Computed values

1. AlN(10-10) with 1 ML of NH2 on Al and 1 ML of H on N (1 ML = one per top-layer atom of that element), Ti atom (bonded to 4 Cl, and to 2 N of the surface) of intact adsorbed TiCl4, coverage 1.08 per nm²: r2SCAN on r2SCAN+rVV10 geometries (remark: less sure, as electrons probably drifted into a level that the hole pulls down) atoms-in-molecules (AIM) charge on Ti with the core vacancy present and its charge counted 1.80 e, adsorbate Bader electron gain in the core-hole state (overstates charge transfer) 0.54
2. reaction Mo(C6H6)2* + O* → Mo(cyclo[CCHCHCHCHCH])(C6H6)* + OH* on Mo(111): rev-vdW-DF2 (remark: this method puts whole depositions too far uphill; an adsorbate's ring lies on the surface, and has nearly left its metal) surface reaction energy ΔE, each adsorbate in its own cell -3.29 eV
3. Ir(111), with a quarter layer of O in fcc hollows (2×2), Cl atom (bonded to Sn; one of 2 alike) of intact adsorbed SnCl4, coverage 0.98 per nm²: r2SCAN ΔSCF on r2SCAN+rVV10 geometries (remark: its lab check passed, but had no case like this; at best metastable, as a reacted form is lower) Cl 2p3/2 binding energy (referenced to the Fermi level, calibrated to one measured line) 197.75 eV
4. additional O atom in a-Ti47N33O20, in one cell, at the highest saddle of the easiest endless path, with nearby atoms Ti 2.02, Ti 2.02, Ti 2.28 Å away, without zero-point energy: r²SCAN (remark: not checked against measurements; a cell of the glass isn't fully settled; the settled glass's own saddles weren't calculated, which makes the barrier unsure; one hop may have a higher saddle; exchange with the host's own atoms wasn't searched, and may be easier; for H in metallic glasses such barriers are mostly above the measured ones; a learned potential made the glass) E_a per atom for permeation from triplet O2(g) -2.44 eV